Computed values

- homogeneous gas-phase protolytic reaction between Ta(CH3O)Br4 and CH3OH producing Ta(CH3O)2Br3 and HBr: r²SCAN-D4//ωB97X-D3(BJ) (remark: the same calculation in ωB97M-V missed its lab check on transition metals' reaction enthalpies) ΔH of reaction at 298 K -35.8 kJ mol⁻¹
- gas-phase ligand exchange Cu(iPr-amd) + Al(C2H5)3 → Cu(C2H5) + Al(iPr-amd)(C2H5)2, iPr-amd: N,N'-diisopropylacetamidinate: r²SCAN-D4//ωB97X-D3(BJ) (remark: not checked against measurements) ΔH of reaction at 298 K -143.5 kJ mol⁻¹
- metathesis reaction Ga(C2H5)2(CH3) + Al(CH3)3 → Ga(C2H5)(CH3)2 + Al(C2H5)(CH3)2 in the gas phase: PBE0-D3(BJ)//ωB97X-D3(BJ) (remark: not checked against measurements) ΔH of reaction at 298 K 2.6 kJ mol⁻¹
- gas-phase reaction MoO2(acac)2 + C6H5OH → MoO2(OC6H5)(acac) + Hacac, second reactant: a molecular model of a phenolic hydroxyl; surface modeled: an oxidised carbon mask, or a resist; Hacac: acetylacetone (enol), acac: acetylacetonate: r²SCAN-D4//ωB97X-D3(BJ) (remark: not checked against measurements) ΔH of reaction at 298 K 17.5 kJ mol⁻¹
- the gas-phase ligand exchange Mo(CH2CHCH2)Cp(CO)2 + SiH2I2 → MoCpI(CO)2 + SiH2ICH2CHCH2: PBE0-D3(BJ)//ωB97X-D3(BJ) (remark: not checked against measurements) ΔH of reaction at 298 K 71.4 kJ mol⁻¹
- addition reaction MoOF4 + N2H4 → Mo(NH2NH)(OH)F4 in the gas phase: PBE0-D3(BJ)//ωB97X-D3(BJ) (remark: not checked against measurements) ΔH of reaction at 298 K -14.8 kJ mol⁻¹
- gas-phase insertion reaction of SiF2 with MoF5 giving Mo(SiF3)F4: ωB97M-V//ωB97X-D3(BJ) (remark: this method missed its lab check on transition metals' reaction enthalpies) ΔH of reaction at 298 K -182.2 kJ mol⁻¹, reaction Gibbs energy ΔrG at 100 °C and 1 bar -118.9 kJ mol⁻¹, reaction Gibbs energy ΔrG at 200 °C and 1 bar -101.5 kJ mol⁻¹, reaction Gibbs energy ΔrG at 300 °C and 1 bar -84.1 kJ mol⁻¹, reaction Gibbs energy ΔrG at 400 °C and 1 bar -66.9 kJ mol⁻¹
- gas-phase ligand exchange NbH3Cp2 + Al(CH3)3 → NbH3(CH3)Cp + Al(CH3)2Cp: PBE0-D3(BJ)//ωB97X-D3(BJ) (remark: not checked against measurements) ΔH of reaction at 298 K 215.8 kJ mol⁻¹
- metathesis reaction IrCl(CO)3 + SiH2I2 → IrI(CO)3 + SiH2ClI in the gas phase: CCSD(T)//ωB97X-D3(BJ) (remark: not checked against measurements) ΔH of reaction at 298 K -52.2 kJ mol⁻¹
- the gas-phase reaction Hf(CH3O)(MeCp)2(CH3) + Si(O)(OSiH3)2 → Hf(OSi(OSiH3)2(cyclo[C(CH3)CHCHCHCH]))(CH3O)(MeCp)(CH3), second reactant: a molecular model of a silanone, which is an Si=O; surface modeled: silica: ωB97M-V//ωB97X-D3(BJ) (remark: not checked against measurements) ΔH of reaction at 298 K -240.9 kJ mol⁻¹, reaction Gibbs energy ΔrG at 100 °C and 1 bar -171.0 kJ mol⁻¹, reaction Gibbs energy ΔrG at 200 °C and 1 bar -150.8 kJ mol⁻¹, reaction Gibbs energy ΔrG at 300 °C and 1 bar -130.6 kJ mol⁻¹, reaction Gibbs energy ΔrG at 400 °C and 1 bar -110.4 kJ mol⁻¹
- gas-phase silylation reaction WO2Cl2 + SiHCl3 → WO2(SiCl3)Cl + HCl: PBE0-D3(BJ)//ωB97X-D3(BJ) (remark: not checked against measurements) ΔH of reaction at 298 K 115.6 kJ mol⁻¹
- metathesis reaction WOCl4 + Ga(CH3)3 → WO(CH3)Cl3 + Ga(CH3)2Cl in the gas phase: PW6B95-D3(BJ)//ωB97X-D3(BJ) (remark: not checked against measurements) ΔH of reaction at 298 K -47.6 kJ mol⁻¹